According to transition-state theory on rev-vdW-DF2//r²SCAN+rVV10, the reaction Ru(cymene)(chd) → Ru(chd)* + cymene* (Ru(cymene)(chd) = (1,3-cyclohexadiene)(p-cymene)ruthenium) at a full inhibitor layer of acetic acid (bound by AcOH → C2H3O2* + ½ H2; 5.6 per nm²), less one molecule per cell, on bare TiN(100) surface (surface cell area 1.78 nm², p = 10 Pa) (remark: not checked against measurements; from a constrained structure, not a true saddle; with estimated vibrations) has a log10 of the surface reaction rate constant relative to the adsorbed state, k in s⁻¹, T = 250 °C of -37.9. At the transition-state theory on HSE06-D3(BJ)//r²SCAN+rVV10 level, the reaction O-H* + HfCl4 → O-HfCl3* + HCl on SiO2 (amorphous, dried, strained exposed Si, 1.4 free OH/nm²) (surface cell area 1.45 nm², p = 10 Pa) (remark: r2SCAN+rVV10 missed its lab check on sticking probabilities; a lower path may exist; one patch of a glass that a learned potential made; the slab has a lower form; with estimated vibrations) shows a log10 of the surface reaction rate constant relative to the adsorbed state, k in s⁻¹, T = 250 °C of 4.4. At the transition-state theory on rev-vdW-DF2//r²SCAN+rVV10 level, the reaction Hf(NMe2)4 → C8H23HfN4* + H* (by C-H scission; Hf(NMe2)4 = tetrakis(dimethylamido)hafnium) at a full inhibitor layer of butanethiol (bound by BuSH → C4H9S* + ½ H2; 6.5 per nm²), less one molecule per cell, on bare NiAl(110) surface (surface cell area 0.92 nm², p = 10 Pa) (remark: not checked against measurements; a lower path may exist; a surface atom is drawn up, over an unknown barrier; from a constrained structure, not a true saddle; the reference layer relaxed to a lower form; with estimated vibrations) shows a log10 of the surface reaction rate constant relative to the adsorbed state, k in s⁻¹, T = 250 °C of -35.2. According to transition-state theory on optB88-vdW//r²SCAN+rVV10, the reaction Ru(PhEt)(Et-chd) → Ru(Et-chd)* + PhEt* (Ru(PhEt)(Et-chd) = (1-ethyl-1,4-cyclohexadiene)(ethylbenzene)ruthenium) at a full inhibitor layer of butanethiol (bound by BuSH → C4H9S* + ½ H2; 6.1 per nm²), less one molecule per cell, on bare Cu(111) (1.48 nm² cell, gas at 10 Pa) (remark: not checked against measurements; a surface atom is drawn up, over an unknown barrier; from a constrained structure, not a true saddle; the inhibitors move aside, over an unknown barrier; with estimated vibrations) has a log10 of the surface reaction rate constant relative to the adsorbed state, k in s⁻¹, T = 250 °C of -13.4. At the transition-state theory on optB88-vdW//r²SCAN+rVV10 level, the reaction Hf(NMe2)4 → Hf(NMe2)3* + NMe2* (Hf(NMe2)4 = tetrakis(dimethylamido)hafnium) at a full inhibitor layer of pinacolborane (bound by HBpin → BC6H12O2* + ½ H2; 2.7 per nm²) on bare W(110) (1.48 nm² cell, gas at 10 Pa) (remark: not checked against measurements; from a constrained structure, not a true saddle; the inhibitors move aside, over an unknown barrier; with estimated vibrations) shows a log10 of the surface reaction rate constant relative to the adsorbed state, k in s⁻¹, T = 250 °C of -40.4. At the transition-state theory on optB88-vdW//r²SCAN+rVV10 level, the reaction C3H9Si* + H2O → C3H10OSi + H* at a full inhibitor layer of (dimethylamino)trimethylsilane (bound by SiMe3(NMe2) + H* → SiC3H9* + C2H7N; 2.8 per nm²) on wurtzite CoO(0001) with 5.7 bridging OH per nm² (a model of cobalt's native oxide) (1.40 nm² cell, gas at 10 Pa) (remark: r2SCAN+rVV10 missed its lab check on layers' densities and losses; a higher saddle may lie on the way; a lower path may exist; includes a rearrangement of the surface; the saddle covers only part of the step; this method nearly closes the oxide's gap; with estimated vibrations) shows a log10 of the surface reaction rate constant relative to the adsorbed state, k in s⁻¹, T = 250 °C of 0.4. At the transition-state theory on rev-vdW-DF2//r²SCAN+rVV10 level, the reaction MoCl5 → MoCl4* + Cl* at a full inhibitor layer of phenylphosphonic acid (bound by PhPO3H2 + OH* → PC6H6O3* + H2O; 3.6 per nm²), less one molecule per cell, on a-Al2O3 with a surface OH coverage of 7.2 per nm² (surface cell area 1.11 nm², p = 10 Pa) (remark: not checked against measurements; an unconfirmed saddle; one patch of a glass that a learned potential made; the reference layer relaxed to a lower form; the slab has a lower form; with estimated vibrations) shows a log10 of the surface reaction rate constant relative to the adsorbed state, k in s⁻¹, T = 400 °C of -2.7. At the transition-state theory on optB88-vdW//r²SCAN+rVV10 level, the reaction Ru(EtCp)(dmpd) → Ru(EtCp)* + dmpd* (Ru(EtCp)(dmpd) = (2,4-dimethylpentadienyl)(ethylcyclopentadienyl)ruthenium) on bare Co(0001) (0.84 nm² cell, gas at 10 Pa) (remark: r2SCAN+rVV10 missed its lab check on sticking probabilities; a lower, reacted state exists; crowded by its periodic images; with estimated vibrations) shows a log10 of the surface reaction rate constant relative to the adsorbed state, k in s⁻¹, T = 250 °C of 7.5. At the transition-state theory on ωB97M-V//r²SCAN+rVV10 level, the reaction Si-H* + Ru(dmbd)(CO)3 → Si-Ru(CO)3(dmbd·H)* (Ru(dmbd)(CO)3 = tricarbonyl(2,3-dimethylbutadiene)ruthenium) on OH/H-terminated Si(100)-(2×1) (one of each per dimer, all OH on the same side of the dimer row) (surface cell area 1.18 nm², p = 10 Pa) (remark: r2SCAN+rVV10 missed its lab check on sticking probabilities; the saddle may be that of another motion; with estimated vibrations) shows a log10 of the surface reaction rate constant relative to the adsorbed state, k in s⁻¹, T = 250 °C of -3.0. At the transition-state theory on optB88-vdW//r²SCAN+rVV10 level, the reaction O-H* + Hf(NMe2)4 → O-Hf(NMe2)3* + HNMe2 (Hf(NMe2)4 = tetrakis(dimethylamido)hafnium) at a full inhibitor layer of phenylphosphonic acid (bound by PhPO3H2 + OH* → PC6H5O3* + H* + H2O; 3.3 per nm²), less one molecule per cell, on a-HfO2 with a surface OH coverage of 6.7 per nm² (surface cell area 1.19 nm², p = 10 Pa) (remark: not checked against measurements; one patch of a glass that a learned potential made; with estimated vibrations) shows a log10 of the surface reaction rate constant relative to the adsorbed state, k in s⁻¹, T = 250 °C of 5.1. At the transition-state theory on optB88-vdW//r²SCAN+rVV10 level, the reaction O-H* + Ru(cymene)(chd) → O-Ru(cymene)(chd·H)* (Ru(cymene)(chd) = (1,3-cyclohexadiene)(p-cymene)ruthenium) on Mo native oxide, modeled as a-MoO3 with 4.1 OH/nm² (surface cell area 1.46 nm², p = 10 Pa) (remark: r2SCAN+rVV10 missed its lab check on sticking probabilities; a lower path may exist; an upper limit; from a constrained structure, not a true saddle; one patch of a glass that a learned potential made; with estimated vibrations) shows a log10 of the surface reaction rate constant relative to the adsorbed state, k in s⁻¹, T = 250 °C of 0.9. At the transition-state theory on rev-vdW-DF2//r²SCAN+rVV10 level, the reaction MoCl5 → MoCl4* + Cl* at a full inhibitor layer of aniline (bound by aniline → C6H6N* + H*; 4.5 per nm²) on pristine C54-TiSi2(001) (surface cell area 1.57 nm², p = 10 Pa) (remark: not checked against measurements; from a constrained structure, not a true saddle; its electronic state is in doubt; other bonds change too; the adsorbed precursor is ionized, so this holds only at about one per cell; the inhibitors move aside, over an unknown barrier; the slab has a lower form; the top may be a constrained point on the way into the layer; with estimated vibrations) shows a log10 of the surface reaction rate constant relative to the adsorbed state, k in s⁻¹, T = 400 °C of -8.1. At the transition-state theory on r²SCAN+rVV10 level, the reaction Ru(C6H6)(chd) → Ru(chd)* + C6H6* (Ru(C6H6)(chd) = (benzene)(1,3-cyclohexadiene)ruthenium) at a full inhibitor layer of bis(dimethylamino)dimethylsilane (bound by SiMe2(NMe2)2 → SiC6H17N2* + ½ H2; 1.9 per nm²) on Ru(0001) (clean surface) (surface cell area 1.57 nm², p = 10 Pa) (remark: not checked against measurements; from a constrained structure, not a true saddle; the inhibitors move aside, over an unknown barrier; the top may be a constrained point on the way into the layer; with estimated vibrations) shows a log10 of the surface reaction rate constant relative to the adsorbed state, k in s⁻¹, T = 250 °C of -0.9. At the transition-state theory on ωB97M-V//r²SCAN+rVV10 level, the reaction O-H* + Ru(cymene)(chd) → O-Ru(chd)(cymene·H)* (Ru(cymene)(chd) = (1,3-cyclohexadiene)(p-cymene)ruthenium) on hydroxylated m-ZrO2(-111) with 4.5 × 10¹⁴ bridging OH/cm² (surface cell area 1.33 nm², p = 10 Pa) (remark: r2SCAN+rVV10 missed its lab check on sticking probabilities; a lower path may exist; with estimated vibrations) shows a log10 of the surface reaction rate constant relative to the adsorbed state, k in s⁻¹, T = 250 °C of -5.4. According to transition-state theory on rev-vdW-DF2//r²SCAN+rVV10, the reaction O-H* + Ru(EtCp)(dmpd) → O-Ru(dmpd)* + EtCpH (Ru(EtCp)(dmpd) = (2,4-dimethylpentadienyl)(ethylcyclopentadienyl)ruthenium) on OH-terminated a-WO3 (4.1 OH/nm²) as a model for tungsten native oxide (surface cell area 1.46 nm², p = 10 Pa) (remark: this method missed its lab check on sticking probabilities; one patch of a glass that a learned potential made) has a log10 of the surface reaction rate constant relative to the adsorbed state, k in s⁻¹, T = 250 °C of 6.0. At the transition-state theory on ωB97M-V//r²SCAN+rVV10 level, the reaction Ru(tmm)(CO)3 → Ru(tmm)(CO)2* + CO (Ru(tmm)(CO)3 = tricarbonyl(trimethylenemethane)ruthenium) at a full inhibitor layer of (dimethylamino)trimethylsilane (bound by SiMe3(NMe2) + H* → SiC3H9* + C2H7N; 3.3 per nm²) on Si0.5Ge0.5(100), with OH on each dimer's Si and H on its Ge, on alternate sides of the row (1.22 nm² cell, gas at 10 Pa) (remark: not checked against measurements; from a constrained structure, not a true saddle; one random arrangement of the alloy; with estimated vibrations) shows a log10 of the surface reaction rate constant relative to the adsorbed state, k in s⁻¹, T = 250 °C of -47.7. According to transition-state theory on optB88-vdW//r²SCAN+rVV10, the reaction O-[C5H13O2Si]* + MoCl5 → O-MoCl4* + [C5H13O2Si]Cl at a full inhibitor layer of trimethoxy(propyl)silane (bound by Si(nPr)(OMe)3 + H* → SiC5H13O2* + CH4O; 1.6 per nm²) on a-Ta2O5 with a surface OH coverage of 4.7 per nm² (surface cell area 1.27 nm², p = 10 Pa) (remark: not checked against measurements; an unconfirmed saddle; one patch of a glass that a learned potential made; the slab has a lower form; with estimated vibrations) has a log10 of the surface reaction rate constant relative to the adsorbed state, k in s⁻¹, T = 400 °C of -0.2. According to transition-state theory on optB88-vdW//r²SCAN+rVV10, the reaction MoO2Cl2 → MoOCl2* + O* at a full inhibitor layer of 1-octanethiol (bound by OctSH → C8H17S* + ½ H2; 5.9 per nm²), less one molecule per cell, on Mo(110) (clean surface) (surface cell area 1.54 nm², p = 10 Pa) (remark: not checked against measurements; from a constrained structure, not a true saddle; its electronic state is in doubt; the inhibitors move aside, over an unknown barrier; the reference layer relaxed to a lower form; the top may be a constrained point on the way into the layer; with estimated vibrations) has a log10 of the surface reaction rate constant relative to the adsorbed state, k in s⁻¹, T = 400 °C of 8.0. At the transition-state theory on rev-vdW-DF2//r²SCAN+rVV10 level, the reaction MoF6 → MoF5* + F* on H/Ge(100)-(2×1) at one H per dimer atom (surface cell area 1.28 nm², p = 10 Pa) (remark: this method missed its lab check on sticking probabilities; a structure isn't fully relaxed; an electron probably moves on adsorption; its electronic state is in doubt; with estimated vibrations) shows a log10 of the surface reaction rate constant relative to the adsorbed state, k in s⁻¹, T = 250 °C of -6.6.